According to r2SCAN+rVV10 shifted to the HSE06 gap, Cs<sub>2</sub>NaAsBr<sub>6</sub> (Fm-3m) has a threshold energy for direct absorption of 10 per micrometer of 3.56 eV, an α<sub>direct</sub> at λ = 589 nm of 0.00 per μm and a η<sub>max</sub> of an ideal 0.5 μm thick solar cell (direct transitions only) of 1.4 %. At the DFT-r2SCAN level, MnRhSi (Pnma) shows a volume dependence of the magnetic moment, ∂ln m/∂ln V of 0.54 and a modulus of hydrostatic compression of 148 GPa. According to DFT-r2SCAN, Sc<sub>4</sub>RhPt<sub>2</sub>Ag (R-3m) has a spectral width of the indefinite-permittivity range of 0.00 eV and an average imaginary part of the interband relative permittivity (800–2500 nm) of 39. At the DFT-r2SCAN level, CuIn<sub>2</sub> (Fddd) shows an absorption cross section per particle volume (C<sub>abs</sub>/V) for a small sphere immersed in water, 400 to 700 nm of 6.8 μm²/μm³ and an absorption cross section per particle volume (C<sub>abs</sub>/V) for a small sphere immersed in water, 700 to 1350 nm of 2.0 μm²/μm³. According to DFT-r2SCAN, Ni<sub>4</sub>Pd<sub>3</sub>Pt (I4/mmm) has an E<sub>form</sub> of -0.01 eV/atom. At the DFT-r2SCAN level, La2Rh4InSb3 (P-4m2) shows a C11 of 169 GPa, a C12 of 76.0 GPa, a C13 of 109 GPa, a C33 of 173 GPa, a C44 of 41.9 GPa and a C66 of 30.4 GPa. According to DFT-r2SCAN, Er<sub>7</sub>Ni<sub>2</sub>Te<sub>2</sub> (Imm2) has a modulus of hydrostatic compression of 65.1 GPa. At the r2SCAN+rVV10 level, C<sub>39</sub>H<sub>31</sub>NO<sub>4</sub>S (P1) shows a S quadrupolar coupling constant C<sub>Q</sub> (absolute value) of 7.60 MHz and a highest nuclear quadrupole resonance frequency of sulfur of 3.80 MHz.